Simulation summary

As measured, TiYO3 (Pnma) has an ordered moment of 0.77 μB (powder, for Ti, low temperature, neutron diffraction). LDA predicts that TiYO₃ (titanium yttrium oxide) (space group P3m1) has a density of states within about 0.2 eV of the Fermi level of 0.547 states/eV per atom, a spin polarisation near the Fermi level of 63.72 % and a largest spin moment on one atom of 0.488 μB. r²SCAN gives Pb₅C₄Ge (space group R3m) a density of states within about 0.2 eV of the Fermi level of 0.184 states/eV per atom. r²SCAN predicts that a sheet of Nb2SSe3 has a density of states within about 0.2 eV of the Fermi level of 0.740 states/eV per atom. In the lab, unstrained Fe0.5Ni0.5 (alloy, Fm-3m) shows an ordered moment of 2.6 μB (for Fe, neutron diffraction and magnetometry). GGA-PBE predicts that intermetallic NiFe (space group P4/mmm) (+4.5% shear strain between [001] and [110]) has a density of states within about 0.2 eV of the Fermi level of 1.152 states/eV per atom, a spin polarisation near the Fermi level of -57.09 %, a largest spin moment on one atom of 2.514 μB, an energy relative to the unstrained cell of 5.564 meV/atom and a shear stress of 3.638 GPa. optB86b-vdW gives NiPdGeSi (space group Pmm2) (at 3 GPa) a density of states within about 0.2 eV of the Fermi level of 0.302 states/eV per atom and a mean Fermi velocity of 6.234 10⁵ m/s. revPBE gives intermetallic Ir₂Cu (space group I4/mcm) a density of states within about 0.2 eV of the Fermi level of 1.363 states/eV per atom. PBE+D3(BJ) gives SbNbCl₈ (space group C2/m) (at 0.5 GPa) a density of states within about 0.2 eV of the Fermi level of 0.297 states/eV per atom. rev-vdW-DF2 gives Sn₄C₃Ge (space group Amm2) a density of states within about 0.2 eV of the Fermi level of 0.076 states/eV per atom. LDA predicts that Ni₂SbTe₂ (space group P6₃/mmc) has a density of states within about 0.2 eV of the Fermi level of 0.526 states/eV per atom. GGA-PBEsol gives Pb₃Ge₅ (lead germanide) (space group P3m1) (on the lattice of Sn3Ge5) a density of states within about 0.2 eV of the Fermi level of 0.146 states/eV per atom. GGA-PBE predicts that AlGaNAs (space group P3m1) has a density of states within about 0.2 eV of the Fermi level of 0.136 states/eV per atom. AM05 gives FeNiB2 (space group Amm2) (-1% uniaxial strain along [010]) a density of states within about 0.2 eV of the Fermi level of 0.484 states/eV per atom, a mean Fermi velocity of 2.691 10⁵ m/s, a spin polarisation near the Fermi level of 2.17 % and a largest spin moment on one atom of 0.746 μB.